## TlGaO2 (Ima2)
DFT (PBEsol) results
harmonic average of the effective mass of holes over crystal directions: 1.238 m0
G_VRH: 24.94 GPa
modulus of elasticity (Hill average): 67.04 GPa
Voigt-Reuss-Hill Poisson ratio ν_VRH: 0.344
vL (polycrystal): 3.572 km s⁻¹

## Ca3 Ga3 Hf1 Ir3 Ti2 (Imm2)
vdW-DF results
harmonic average of the effective mass of holes over crystal directions: 0.900 m0

## K4Ta3BiO12 (Im-3m)
DFT (r2SCAN) results
remark: doubtful
harmonic average of the effective mass of holes over crystal directions: 1.483 m0

## Cd1 Pb1 Se4 Zn2 (I-4)
r2SCAN+SOC results
harmonic average of the effective mass of holes over crystal directions: 0.827 m0